Computed values

rhombohedral Zn6Ga8Sn (space group R-3) by r2SCAN -> volume-normalised absorption cross-section of a small spherical particle in water over 400–700 nm 4.0 μm²/μm³, volume-normalised absorption cross-section of a small spherical particle in water over 700–1350 nm 1.2 μm²/μm³
orthorhombic TiCu6Be6 (space group Immm) by r2SCAN -> volume-normalised absorption cross-section of a small spherical particle in water over 400–700 nm 18 μm²/μm³, volume-normalised absorption cross-section of a small spherical particle in water over 700–1350 nm 3.9 μm²/μm³
rhombohedral Sr4Ag2In (space group R-3m) by r2SCAN -> volume-normalised absorption cross-section of a small spherical particle in water over 400–700 nm 44 μm²/μm³, volume-normalised absorption cross-section of a small spherical particle in water over 700–1350 nm 5.5 μm²/μm³
orthorhombic Ti3CP (space group Cmcm) by r2SCAN -> volume-normalised absorption cross-section of a small spherical particle in water over 400–700 nm 15 μm²/μm³, volume-normalised absorption cross-section of a small spherical particle in water over 700–1350 nm 4.9 μm²/μm³
LaHfPd2 (space group P4/mmm) by r2SCAN -> volume-normalised absorption cross-section of a small spherical particle in water over 400–700 nm 21 μm²/μm³, volume-normalised absorption cross-section of a small spherical particle in water over 700–1350 nm 6.9 μm²/μm³
Ni2Zn3Ge (space group Fd-3m) by r2SCAN -> volume-normalised absorption cross-section of a small spherical particle in water over 400–700 nm 14 μm²/μm³, volume-normalised absorption cross-section of a small spherical particle in water over 700–1350 nm 4.5 μm²/μm³
monoclinic MgZn3Ga (space group P2_1/m) by r2SCAN -> volume-normalised absorption cross-section of a small spherical particle in water over 400–700 nm 6.4 μm²/μm³, volume-normalised absorption cross-section of a small spherical particle in water over 700–1350 nm 2.3 μm²/μm³
Y2IrZn (space group P21/m) by r2SCAN -> volume-normalised absorption cross-section of a small spherical particle in water over 400–700 nm 20 μm²/μm³, volume-normalised absorption cross-section of a small spherical particle in water over 700–1350 nm 6.1 μm²/μm³
V3Rh2 (space group I4/mmm) by r2SCAN -> volume-normalised absorption cross-section of a small spherical particle in water over 400–700 nm 8.7 μm²/μm³, volume-normalised absorption cross-section of a small spherical particle in water over 700–1350 nm 3.3 μm²/μm³
tetragonal NbVPd2 (space group P4/mmm) by r2SCAN -> volume-normalised absorption cross-section of a small spherical particle in water over 400–700 nm 14 μm²/μm³, volume-normalised absorption cross-section of a small spherical particle in water over 700–1350 nm 4.0 μm²/μm³
rhombohedral Au4GeP10 (space group R3m) by r2SCAN -> volume-normalised absorption cross-section of a small spherical particle in water over 400–700 nm 7.2 μm²/μm³, volume-normalised absorption cross-section of a small spherical particle in water over 700–1350 nm 2.7 μm²/μm³
LaYBiO2 (space group I4mm) by r2SCAN -> volume-normalised absorption cross-section of a small spherical particle in water over 400–700 nm 17 μm²/μm³, volume-normalised absorption cross-section of a small spherical particle in water over 700–1350 nm 16 μm²/μm³
tetragonal Ca2Au4Al3Sn (space group P-4m2) by r2SCAN -> volume-normalised absorption cross-section of a small spherical particle in water over 400–700 nm 23 μm²/μm³, volume-normalised absorption cross-section of a small spherical particle in water over 700–1350 nm 4.6 μm²/μm³
orthorhombic ZrTi2Si (space group Cmcm) by r2SCAN -> volume-normalised absorption cross-section of a small spherical particle in water over 400–700 nm 15 μm²/μm³, volume-normalised absorption cross-section of a small spherical particle in water over 700–1350 nm 4.7 μm²/μm³
orthorhombic Na2ZnSi (space group Cmcm) by r2SCAN -> volume-normalised absorption cross-section of a small spherical particle in water over 400–700 nm 10 μm²/μm³, volume-normalised absorption cross-section of a small spherical particle in water over 700–1350 nm 1.5 μm²/μm³
Pt2Ag3Zn4 (space group C2/m) by r2SCAN -> volume-normalised absorption cross-section of a small spherical particle in water over 400–700 nm 30 μm²/μm³, volume-normalised absorption cross-section of a small spherical particle in water over 700–1350 nm 2.6 μm²/μm³
orthorhombic Rh8SnSb2 (space group Immm) by r2SCAN -> volume-normalised absorption cross-section of a small spherical particle in water over 400–700 nm 13 μm²/μm³, volume-normalised absorption cross-section of a small spherical particle in water over 700–1350 nm 2.8 μm²/μm³
orthorhombic BaIn4Sn2 (space group Cmmm) by r2SCAN -> volume-normalised absorption cross-section of a small spherical particle in water over 400–700 nm 12 μm²/μm³, volume-normalised absorption cross-section of a small spherical particle in water over 700–1350 nm 3.2 μm²/μm³
hexagonal Ti2CBi (space group P6_3/mmc) by r2SCAN -> volume-normalised absorption cross-section of a small spherical particle in water over 400–700 nm 16 μm²/μm³, volume-normalised absorption cross-section of a small spherical particle in water over 700–1350 nm 5.4 μm²/μm³
hexagonal Y3Mg2Au3 (space group P6_3/mcm) by r2SCAN -> volume-normalised absorption cross-section of a small spherical particle in water over 400–700 nm 25 μm²/μm³, volume-normalised absorption cross-section of a small spherical particle in water over 700–1350 nm 5.2 μm²/μm³
tetragonal La2Pd3AuGa4 (space group P-4m2) by r2SCAN -> volume-normalised absorption cross-section of a small spherical particle in water over 400–700 nm 29 μm²/μm³, volume-normalised absorption cross-section of a small spherical particle in water over 700–1350 nm 4.9 μm²/μm³
LaNbSn (space group P4/nmm) by r2SCAN -> volume-normalised absorption cross-section of a small spherical particle in water over 400–700 nm 14 μm²/μm³, volume-normalised absorption cross-section of a small spherical particle in water over 700–1350 nm 4.3 μm²/μm³
tetragonal La2MgAg3Al4 (space group P-4m2) by r2SCAN -> volume-normalised absorption cross-section of a small spherical particle in water over 400–700 nm 21 μm²/μm³, volume-normalised absorption cross-section of a small spherical particle in water over 700–1350 nm 7.4 μm²/μm³
orthorhombic SrPd2Al10 (space group Cmcm) by r2SCAN -> volume-normalised absorption cross-section of a small spherical particle in water over 400–700 nm 9.8 μm²/μm³, volume-normalised absorption cross-section of a small spherical particle in water over 700–1350 nm 2.9 μm²/μm³